DFT results

1. MoCd7Ag16Si8O32 [#1]: HSE06 calculated direct band gap 0.97 eV
2. GaAsSe [#62]: HSE06 calculated direct band gap 1.71 eV, calculated band gap with SOC 1.68 eV
3. CdAg2GeTe2Se2 [#5]: HSE06 calculated direct band gap 0.97 eV
4. Ag2In2Se3S [C2]: HSE06 calculated direct band gap 1.17 eV, calculated band gap with SOC 1.13 eV